{"formula": "W substituting for Al at the Σ5 (310)[001] symmetric tilt grain boundary in CsCl-type RuAl", "case": "one solute atom per 0.84 nm²", "xc": "RPBE", "remark": "not checked against measurements", "segregation energy at the most stable site, relative to a substitutional site in bulk RuAl (negative = favorable segregation) [eV]": 0.40}
{"formula": "Ru substituting for Al at the RuAl(110)/N-terminated TiN(111) coincidence interface", "case": "substituting on the most open Al site, one antisite atom per 1.64 nm², matched at 13:21 surface cells, rotated by 11.3°, TiN strained by 1.7% and -1.2%", "xc": "r2SCAN", "remark": "not checked against measurements; an idealized interface, with no sites tried inside the TiN", "ΔE_seg from a substitutional site in bulk RuAl (negative = attractive) [eV]": 0.08}
{"formula": "P substituting for Al at the coincidence interface of RuAl(110) with Si-terminated 3C-SiC(111)", "case": "substituting on the most compressed Al site, one solute atom per 1.64 nm², matched at 13:20 surface cells, rotated by 16.1°, SiC strained by 0.8% and -1.3%", "xc": "r2SCAN", "remark": "not checked against measurements; an idealized interface, with no sites tried inside the SiC; the host has moments that may be an artifact", "ΔE_seg from a substitutional site in bulk RuAl (negative = attractive) [eV]": 0.02}
{"formula": "Co substituting for Ru at the metastable form of the coincidence interface of RuAl(110) with O-terminated α-quartz SiO2(0001)", "case": "substituting on the most compressed Ru site, one solute atom per 1.26 nm², matched at 10:6 surface cells, rotated by 0°, SiO2 strained by 1.1% and -1%", "xc": "r2SCAN", "remark": "not checked against measurements; an idealized interface, with no sites tried inside the SiO2; the partner has distorted; the clean interface may be only metastable; the host has moments that may be an artifact; the interface was relaxed in a higher electronic state", "ΔE_seg from a substitutional site in bulk RuAl (negative = attractive) [eV]": 0.11}